With optB88-vdW//r2SCAN+rVV10, we obtain for the reaction N-H* + SiH(NMe2)3 → N-SiH(NMe2)2* + HNMe2 (SiH(NMe2)3 = tris(dimethylamino)silane) on amorphous Si3N4 with 4.3 NH2 and 4.3 NH per nm² (1.16 nm² cell) (remark: not checked against measurements; its edge-sharing tetrahedra may be unusually reactive; one patch of a glass that a learned potential made; the slab has a lower form) a reaction energy (from the separated reactants to the adsorbed products) of -1.04 eV, a reaction energy (from the separated reactants to the separated products) of -0.80 eV and a desorption energy of the gaseous product of 0.23 eV. Calculations on the reaction Ru(C6H6)(chd) → Ru(C6H6)* + chd (Ru(C6H6)(chd) = (benzene)(1,3-cyclohexadiene)ruthenium) at a full inhibitor layer of (dimethylamino)trimethylsilane (bound by SiMe3(NMe2) + H* → SiC3H9* + C2H7N; 2.8 per nm²) on amorphous SiO2 with 4.1 OH per nm² (1.45 nm² cell) with r2SCAN+rVV10 (remark: not checked against measurements; a spectator ligand has slipped on or left its metal; one patch of a glass that a learned potential made; the slab has a lower form) yield a reaction energy (from the separated reactants to the separated products) of 3.42 eV. With r2SCAN+rVV10, we obtain for the reaction Si-CH3 + H2 → Si-H + CH4 of one molecule with one Si-CH3 bond in a-SiCN:H (39 at.% H, Si36N22C28H54) (typical-bond average, N = 3) (remark: this method missed its lab check on reaction energies; the glass is a bond-switching model) a reaction energy (from the free gas and the empty glass, with the by-product removed to the gas, negative if favourable) of -0.21 eV. With optB88-vdW//rev-vdW-DF2, we obtain for the dissociation of adsorbed SiFCH3 into adsorbed CH3 and SiF on the Si-terminated C54 TiSi2(111) surface (remark: not checked against measurements) a reaction energy (each species adsorbed separately) of 0.61 eV. Calculations on the etch step (*NH)(*O)SiF2 + HF(g) + HF(g) → (*O)SiF3···*NH2 + HF(g) (HF adding across the Si-N back bond, with a second HF as the proton's relay; once the site has reacted with 1 HF) on a-Si2N2O slab carrying 1.7 NH2, 3.4 OH and 3.4 NH per nm² of surface (before the step, the reacting Si has bonded neighbors F at 1.58 and 1.60 Å, O at 1.62 Å and N at 1.68 Å, simulation cell area 1.18 nm²) with rev-vdW-DF2//r2SCAN+rVV10 (remark: not checked against measurements; its edge-sharing tetrahedra may be unusually reactive; one patch of a glass that a learned potential made; one site of one small amorphous model; the surface is metastable, as it has a lower form) yield a reaction energy (from the separated reactants to the separated products) of -0.37 eV, a reaction energy (from the separated reactants to the adsorbed products, before desorption) of -0.96 eV and a desorption energy of the gaseous product of 0.59 eV. Calculations on the reaction CH3C(O)CC(CH3)O* + O* → CH3C(O)CC(CH2)O* + OH* on Ir(211) with optB88-vdW//rev-vdW-DF2 (remark: not checked against measurements) yield a reaction energy (each species adsorbed separately) of 0.28 eV. With rev-vdW-DF2, we obtain for the H-transfer step from adsorbed CH3C(CH2)CH3 to the Ru(10-11) surface, CH3C(CH2)CH3* → CH3C(CH)CH3* + H* (remark: not checked against measurements) a reaction energy (each species adsorbed separately) of -0.40 eV. Calculations on the reaction HfI4 → HfI3* + I* at a full inhibitor layer of (dimethylamino)trimethylsilane (bound by SiMe3(NMe2) → SiC5H14N* + ½ H2; 2.0 per nm²) on pristine W(110) (simulation cell cross-section 1.48 nm²) with r2SCAN+rVV10 (remark: not checked against measurements; the inhibitors move aside, over an unknown barrier) yield a reaction energy (from the separated reactants to the adsorbed products) of -2.08 eV. With rev-vdW-DF2, we obtain for the N-transfer step from adsorbed NHN to the Mo(110) surface, NHN* → NH* + N* (remark: not checked against measurements) a reaction energy (each species adsorbed separately) of -2.15 eV. With optB88-vdW//rev-vdW-DF2, we obtain for the reaction Al(CH3)2Cl2* + CoCl* → Al(CH3)Cl2* + Co(CH3)Cl* on Al/Co-terminated CoAl(110) (remark: this method puts whole depositions too far uphill; a bond is so stretched that an adsorbate may be little more than its pieces; a pose with a barely broken bond is lower; the program warned about an electronic state) a reaction energy (each species adsorbed separately) of 0.42 eV. Calculations on RhCl(PF3)* ⟶ Rh(PF3)* + Cl* at the Si-terminated (011) facet of RhSi (MnP structure type, lattice constants b < a < c) with r2SCAN+rVV10//rev-vdW-DF2 (remark: this method puts whole depositions too far uphill) yield a reaction energy (each species adsorbed separately) of -0.12 eV. Calculations on the reaction AlH2(iPr-amd)* → AlH2* + iPr-amd* on Cu(111) (iPr-amd: N,N'-diisopropylacetamidinate) with r2SCAN+rVV10//rev-vdW-DF2 (remark: this method puts whole depositions too far uphill) yield a reaction energy (each species adsorbed separately) of 1.24 eV.